First-principles data

Calculations on Be on Al's site in Mg3Al14O24 in Cm (site 2a at 0.67 0 0.67) with r2SCAN with HSE06 band edges (remark: further charges may be stable) yield a (0/-) charge transition level above the VBM of 1.94 eV and a (0/-) charge transition level below the CBM of 4.49 eV. With r2SCAN with HSE06 band edges, we obtain for P on Ga's site in Ga8As7P in F-43m (site 16e at 0.13 0.13 0.13, in the growth that favours it most) (remark: further charges may be stable) a defect formation energy E^f for a mid-gap Fermi level of 1.83 eV. With HSE06, we obtain for a disordered solid solution of ZnTe0.756S0.244 in F-43m a computed bandgap energy of 2.16 eV. Calculations on an arsenic-site vacancy (V(As)) in As2SeS2 in P21/c (atomic position 4e: 0.29, 0.67, 0.98) with HSE06 yield a (+/-) charge transition level above the VBM of 0.90 eV, a (+/-) charge transition level below the CBM of 0.89 eV, a (-/3-) charge transition level above the VBM of 1.73 eV and a (-/3-) charge transition level below the CBM of 0.06 eV.